Ga_Co in CoAgAl₄ intermetallic (R-3m, #166) (1 out of 4) was studied in PBE, where its DOS near E_F (about ±0.4 eV) equals 0.446 states/eV per atom.
Ba_Sr in strontium titanium iron oxide (Sr₂TiFeO₆) (Fm-3m, #225) (1 out of 8) was studied in r²SCAN, where its DOS near E_F (about ±0.4 eV) equals 0.159 states/eV per atom, its spin polarization near the Fermi level equals 91.74 %, its total magnetization of the cell equals 16 μB and its maximum spin magnetic moment on a single atom equals 3.265 μB.
Within PBEsol, Sb_S (site 1 of 4) in tantalum tungsten sulfide (TaW₃S₈) (P-6m2, #187) (dopant: Sb, 12.5%) is found to have a DOS near E_F (about ±0.4 eV) of 0.297 states/eV per atom.
Within SCAN, Hf2Zr3Pb (P-6m2) is found to have a DOS near E_F (about ±0.4 eV) of 0.790 states/eV per atom.
Within PBEsol, Se substituting for P in Sn4As3P (Pm-3m) (1 in 4) is found to have a DOS near E_F (about ±0.4 eV) of 0.376 states/eV per atom.
SnPb2SiGe4 (I-4) was studied in r²SCAN, where its DOS near E_F (about ±0.4 eV) equals 0.079 states/eV per atom and its E_mix (ref. SnSi₃Ge₄ and SnPb₃Ge₄, both I-42m) equals 14.26 meV per atom.
Within LAK, neutral P_N (next to 1 Al) in InAl₂N₂P (P3m1, #156) (24-atom simulation cell) is found to have a DOS near E_F (about ±0.4 eV) of 0.040 states/eV per atom.
Within AM05, Sb_Ta (site 4 of 4) in tantalum nitride (Ta₈N₅) (P4/mmm, #123) (dopant: Sb, 6.25%) is found to have a DOS near E_F (about ±0.4 eV) of 0.479 states/eV per atom.
Within PBEsol, Ag_Cd in niobium cadmium phosphide (Nb₂Cd₃P₄) (P-43m, #215) (1 out of 12) is found to have a DOS near E_F (about ±0.4 eV) of 0.558 states/eV per atom.
Within PBEsol, neutral Pb_Si in a sheet of Pb₃SiC₂ (24-atom simulation cell) is found to have a DOS near E_F (about ±0.4 eV) of 0.298 states/eV per atom.
Within rev-vdW-DF2, As_Se (site 2 of 3) in zirconium platinum selenide (ZrPt₂Se₆) (P-3m1, #164) (1 out of 24) is found to have a DOS near E_F (about ±0.4 eV) of 0.234 states/eV per atom.
Sb_Te (next to 3 Nb) in NbWSe₂Te₂ (P3m1, #156) (1 out of 8) was studied in vdW-DF, where its DOS near E_F (about ±0.4 eV) equals 0.444 states/eV per atom.